the transition state in the aqueous cleavage of the Ge-Ge bond of GeH2(GeH3)-GeH3 (a cluster model of germanium) by two HF (3 further explicit waters, etchant at 1 mol/L, its parts already together, direct path with no adduct; at this point: Ge-F forms, Ge-Ge breaks and 5 H transfers) was studied in ωB97M-V/SMD//B3LYP-D4, where its Ge-Ge Wiberg bond order (bond to the leaving group) equals 0.10, its intrinsic atomic orbital charge on the central Ge equals 0.69 e, its intrinsic atomic orbital charge on the leaving Ge equals -0.22 e and its Ge-F Wiberg bond order (forming bond) equals 0.52. Within ωB97M-V/SMD//B3LYP-D4, GeF3-GeH3 in an aqueous medium (before the bond indicated by the dash is attacked) is found to have a Ge-Ge Wiberg bond order (bond to the leaving group) of 0.89, an intrinsic atomic orbital charge on the central Ge of 1.50 e, an intrinsic atomic orbital charge on the leaving Ge of 0.37 e, a HOMO energy of -11.240 eV and a LUMO energy (may be a diffuse state) of 0.566 eV. the third intermediate in the aqueous oxidation of the Ge-Ge bond of GeF3-GeH3 (a cluster model of germanium) by HO2⁻ (3 further explicit waters, etchant at 1 mol/L, multistep oxidation; at this point: adduct) was studied in ωB97M-V/SMD//B3LYP-D4, where its Ge-Ge Wiberg bond order (bond to the leaving group) equals 0.90, its intrinsic atomic orbital charge on the central Ge equals 1.45 e, its intrinsic atomic orbital charge on the leaving Ge equals 0.25 e and its Ge-O Wiberg bond order (new bond) equals 0.72. the first intermediate in the aqueous cleavage of the Ge-Ge bond of Ge(GeH3)(OH)2-GeH3 (a cluster model of germanium) by HF (3 further explicit waters, etchant at 1 mol/L, associative path; at this point: adduct) was studied in ωB97M-V/SMD//B3LYP-D4, where its Ge-Ge Wiberg bond order (bond to the leaving group) equals 0.93, its intrinsic atomic orbital charge on the central Ge equals 0.96 e, its intrinsic atomic orbital charge on the leaving Ge equals 0.25 e and its Ge-F Wiberg bond order (new bond) equals 0.34. Within ωB97M-V/SMD//B3LYP-D4, aqueous GeH3-GeH3 (before the bond indicated by the dash is attacked) is found to have a Ge-Ge Wiberg bond order (bond to the leaving group) of 1, an intrinsic atomic orbital charge on the central Ge of 0.27 e, an intrinsic atomic orbital charge on the leaving Ge of 0.27 e, a HOMO energy of -9.832 eV and a LUMO energy (may be a diffuse state) of 1.434 eV. Within ωB97M-V/SMD//B3LYP-D4, the intermediate in the aqueous oxidation of the Ge-Ge bond of Ge(GeH3)2F-GeH3 (a cluster model of germanium) by H2O2 (3 further explicit waters, etchant at 1 mol/L, multistep oxidation; at this point: adduct) is found to have a Ge-Ge Wiberg bond order (bond to the leaving group) of 0.95, an intrinsic atomic orbital charge on the central Ge of 0.50 e, an intrinsic atomic orbital charge on the leaving Ge of 0.27 e and a Ge-O Wiberg bond order (new bond) of 0.33. the first transition state in the aqueous cleavage of the Ge-Ge bond of Ge(GeH3)(OH)2-GeH3 (a cluster model of germanium) by NH3 (3 further explicit waters, etchant at 1 mol/L, direct path with no adduct; at this point: Ge-N forms and Ge-Ge breaks) was studied in ωB97M-V/SMD//B3LYP-D4, where its Ge-Ge Wiberg bond order (bond to the leaving group) equals 0.11, its intrinsic atomic orbital charge on the central Ge equals 1.26 e, its intrinsic atomic orbital charge on the leaving Ge equals -0.40 e and its Ge-N Wiberg bond order (forming bond) equals 0.58. the first transition state in the aqueous cleavage of the Ge-Ge bond of Ge(GeH3)(OH)2-GeH3 (a cluster model of germanium) by water (helped by F⁻) (3 further explicit waters, etchant at 1 mol/L, direct path with no adduct; at this point: Ge-O forms, Ge-Ge breaks and H transfer) was studied in ωB97M-V/SMD//B3LYP-D4, where its Ge-Ge Wiberg bond order (bond to the leaving group) equals 0.14, its intrinsic atomic orbital charge on the central Ge equals 1.29 e, its intrinsic atomic orbital charge on the leaving Ge equals -0.39 e and its Ge-O Wiberg bond order (forming bond) equals 0.68. Within ωB97M-V/SMD//B3LYP-D4, the first transition state in the aqueous cleavage of the Ge-Ge bond of Ge(GeH3)(OH)2-GeH3 (a cluster model of germanium) by HF with H3O⁺ (3 further explicit waters, etchant at 1 mol/L, its parts already together, associative path; at this point: Ge-F forms and 2 H transfers) is found to have a Ge-Ge Wiberg bond order (bond to the leaving group) of 0.95, an intrinsic atomic orbital charge on the central Ge of 0.87 e, an intrinsic atomic orbital charge on the leaving Ge of 0.32 e and a Ge-F Wiberg bond order (forming bond) of 0.24. the second transition state in the aqueous cleavage of the Ge-Ge bond of GeF3-GeH3 (a cluster model of germanium) by OH⁻ (3 further explicit waters, etchant at 1 mol/L, associative path; at this point: Ge-O forms, Ge-Ge breaks and H transfer) was studied in ωB97M-V/SMD//B3LYP-D4, where its Ge-Ge Wiberg bond order (bond to the leaving group) equals 0.10, its intrinsic atomic orbital charge on the central Ge equals 1.84 e, its intrinsic atomic orbital charge on the leaving Ge equals -0.34 e and its Ge-O Wiberg bond order (forming bond) equals 0.51. Within ωB97M-V/SMD//B3LYP-D4, the fourth intermediate in the aqueous oxidation of the Ge-Ge bond of GeF3-GeH3 (a cluster model of germanium) by HO2⁻ (3 further explicit waters, etchant at 1 mol/L, multistep oxidation; at this point: adduct) is found to have a Ge-Ge Wiberg bond order (bond to the leaving group) of 0.90, an intrinsic atomic orbital charge on the central Ge of 1.46 e, an intrinsic atomic orbital charge on the leaving Ge of 0.30 e and a Ge-O Wiberg bond order (new bond) of 0.39. Within ωB97M-V/SMD//B3LYP-D4, the first transition state in the aqueous cleavage of the Ge-Ge bond of Ge(SiH3)2(OH)-GeH3 (a cluster model of SiGe) by OH⁻ (3 further explicit waters, etchant at 1 mol/L, associative path; at this point: Ge-O forms and H transfer) is found to have a Ge-Ge Wiberg bond order (bond to the leaving group) of 0.97, an intrinsic atomic orbital charge on the central Ge of 0.37 e, an intrinsic atomic orbital charge on the leaving Ge of 0.28 e and a Ge-O Wiberg bond order (forming bond) of 0.10. Within ωB97M-V/SMD//B3LYP-D4, the first intermediate in the aqueous cleavage of the Ge-Ge bond of GeH(OH)2-GeH3 (a cluster model of germanium) by OH⁻ (3 further explicit waters, etchant at 1 mol/L, associative path; at this point: adduct) is found to have a Ge-Ge Wiberg bond order (bond to the leaving group) of 0.92, an intrinsic atomic orbital charge on the central Ge of 1.03 e and an intrinsic atomic orbital charge on the leaving Ge of 0.22 e. the first transition state in the aqueous cleavage of the Ge-Ge bond of GeHF2-GeH3 (a cluster model of germanium) by HF (3 further explicit waters, etchant at 1 mol/L, associative path; at this point: Ge-F forms and H transfer) was studied in ωB97M-V/SMD//B3LYP-D4, where its Ge-Ge Wiberg bond order (bond to the leaving group) equals 0.94, its intrinsic atomic orbital charge on the central Ge equals 1.13 e, its intrinsic atomic orbital charge on the leaving Ge equals 0.29 e and its Ge-F Wiberg bond order (forming bond) equals 0.19. the first intermediate in the aqueous cleavage of the Ge-Ge bond of GeH(GeH3)F-GeH3 (a cluster model of germanium) by HF2⁻ (3 further explicit waters, etchant at 1 mol/L, associative path; at this point: adduct) was studied in ωB97M-V/SMD//B3LYP-D4, where its Ge-Ge Wiberg bond order (bond to the leaving group) equals 0.97, its intrinsic atomic orbital charge on the central Ge equals 0.61 e and its intrinsic atomic orbital charge on the leaving Ge equals 0.27 e. Within ωB97M-V/SMD//B3LYP-D4, the transition state in the aqueous oxidation of the Ge-Ge bond of GeH2(GeH3)-GeH3 (a cluster model of germanium) by H2O2 with H3O⁺ (3 further explicit waters, etchant at 1 mol/L, its parts already together, one-step oxidation; at this point: 2 Ge-O bonds form, Ge-Ge breaks, O-O breaks and H transfer) (remark: probably too high, as this functional overestimates saddles with a long O-O bond) is found to have a Ge-Ge Wiberg bond order (bond to the leaving group) of 0.77, an intrinsic atomic orbital charge on the central Ge of 0.21 e, an intrinsic atomic orbital charge on the leaving Ge of 0.36 e and a Ge-O Wiberg bond order (forming bond) of 0.20. the third transition state in the aqueous cleavage of the Ge-Ge bond of GeF3-GeH3 (a cluster model of germanium) by F⁻ (3 further explicit waters, etchant at 1 mol/L, associative path; at this point: Ge-Ge breaks and H transfer) was studied in ωB97M-V/SMD//B3LYP-D4, where its Ge-Ge Wiberg bond order (bond to the leaving group) equals 0.07, its intrinsic atomic orbital charge on the central Ge equals 1.89 e and its intrinsic atomic orbital charge on the leaving Ge equals -0.40 e. Within ωB97M-V/SMD//B3LYP-D4, the transition state in the aqueous oxidation of the Ge-Ge bond of GeH2(GeH3)-GeH3 (a cluster model of germanium) by peracetic acid with HF (3 further explicit waters, etchant at 1 mol/L, its parts already together, one-step oxidation; at this point: 2 Ge-O bonds form, Ge-Ge breaks, O-O breaks and H transfer) (remark: probably too high, as this functional overestimates saddles with a long O-O bond) is found to have a Ge-Ge Wiberg bond order (bond to the leaving group) of 0.73, an intrinsic atomic orbital charge on the central Ge of 0.25 e, an intrinsic atomic orbital charge on the leaving Ge of 0.36 e and a Ge-O Wiberg bond order (forming bond) of 0.23. Within ωB97M-V/SMD//B3LYP-D4, the intermediate in the aqueous cleavage of the Ge-Ge bond of GeH(SiH3)2-GeH3 (a cluster model of SiGe) by OH⁻ (3 further explicit waters, etchant at 1 mol/L, direct path with no adduct; at this point: with the bond broken and a new group on the center) is found to have a Ge-Ge Wiberg bond order (bond to the leaving group) of 0.29, an intrinsic atomic orbital charge on the central Ge of 0.38 e, an intrinsic atomic orbital charge on the leaving Ge of -0.27 e and a Ge-O Wiberg bond order (new bond) of 0.55. the second transition state in the aqueous cleavage of the Ge-Ge bond of GeH(OH)2-GeH3 (a cluster model of germanium) by F⁻ (3 further explicit waters, etchant at 1 mol/L, associative path; at this point: Ge-Ge breaks) was studied in ωB97M-V/SMD//B3LYP-D4, where its Ge-Ge Wiberg bond order (bond to the leaving group) equals 0.15, its intrinsic atomic orbital charge on the central Ge equals 1.50 e and its intrinsic atomic orbital charge on the leaving Ge equals -0.36 e. the first transition state in the aqueous cleavage of the Ge-Ge bond of Ge(GeH3)(OH)2-GeH3 (a cluster model of germanium) by water (helped by H3PO4) (3 further explicit waters, etchant at 1 mol/L, direct path with no adduct; at this point: Ge-O forms, Ge-Ge breaks and H transfer) was studied in ωB97M-V/SMD//B3LYP-D4, where its Ge-Ge Wiberg bond order (bond to the leaving group) equals 0.16, its intrinsic atomic orbital charge on the central Ge equals 1.27 e, its intrinsic atomic orbital charge on the leaving Ge equals -0.38 e and its Ge-O Wiberg bond order (forming bond) equals 0.69. Within ωB97M-V/SMD//B3LYP-D4, the transition state in the aqueous oxidation of the Ge-Ge bond of Ge(GeH3)2(OH)-GeH3 (a cluster model of germanium) by HO2⁻ (3 further explicit waters, etchant at 1 mol/L, one-step oxidation; at this point: 2 Ge-O bonds form, Ge-Ge breaks, O-O breaks and H transfer) is found to have a Ge-Ge Wiberg bond order (bond to the leaving group) of 0.62, an intrinsic atomic orbital charge on the central Ge of 0.66 e, an intrinsic atomic orbital charge on the leaving Ge of 0.15 e and a Ge-O Wiberg bond order (forming bond) of 0.56. Within ωB97M-V/SMD//B3LYP-D4, the intermediate in the aqueous cleavage of the Ge-Ge bond of Ge(SiH3)2(OH)-GeH3 (a cluster model of SiGe) by F⁻ (3 further explicit waters, etchant at 1 mol/L, direct path with no adduct; at this point: with the bond broken and a new group on the center) is found to have a Ge-Ge Wiberg bond order (bond to the leaving group) of 0.08, an intrinsic atomic orbital charge on the central Ge of 0.87 e, an intrinsic atomic orbital charge on the leaving Ge of -0.40 e and a Ge-F Wiberg bond order (new bond) of 0.54. Within ωB97M-V/SMD//B3LYP-D4, the second intermediate in the aqueous oxidation of the Ge-Ge bond of GeF3-GeH3 (a cluster model of germanium) by HO2⁻ (3 further explicit waters, etchant at 1 mol/L, multistep oxidation; at this point: adduct) is found to have a Ge-Ge Wiberg bond order (bond to the leaving group) of 0.87, an intrinsic atomic orbital charge on the central Ge of 1.44 e and an intrinsic atomic orbital charge on the leaving Ge of 0.21 e. Within ωB97M-V/SMD//B3LYP-D4, the second transition state in the aqueous cleavage of the Ge-Ge bond of Ge(SiH3)2(OH)-GeH3 (a cluster model of SiGe) by water (3 further explicit waters, in pure water, associative path; at this point: Ge-Ge breaks) is found to have a Ge-Ge Wiberg bond order (bond to the leaving group) of 0.06, an intrinsic atomic orbital charge on the central Ge of 0.82 e and an intrinsic atomic orbital charge on the leaving Ge of -0.38 e. aqueous Ge(GeH3)(OH)2-GeH3 (before any attack on the bond shown by the dash) was studied in ωB97M-V/SMD//B3LYP-D4, where its Ge-Ge Wiberg bond order (bond to the leaving group) equals 0.93, its intrinsic atomic orbital charge on the central Ge equals 0.92 e, its intrinsic atomic orbital charge on the leaving Ge equals 0.25 e, its HOMO energy equals -9.224 eV and its LUMO energy (may be a diffuse state) equals 0.907 eV. Within ωB97M-V/SMD//B3LYP-D4, the transition state in the aqueous cleavage of the Ge-Ge bond of GeH2(GeH3)-GeH3 (a cluster model of germanium) by water (helped by HF) (3 further explicit waters, etchant at 1 mol/L, direct path with no adduct; at this point: Ge-O forms, Ge-Ge breaks and H transfer) is found to have a Ge-Ge Wiberg bond order (bond to the leaving group) of 0.08, an intrinsic atomic orbital charge on the central Ge of 0.62 e, an intrinsic atomic orbital charge on the leaving Ge of -0.27 e and a Ge-O Wiberg bond order (forming bond) of 0.54.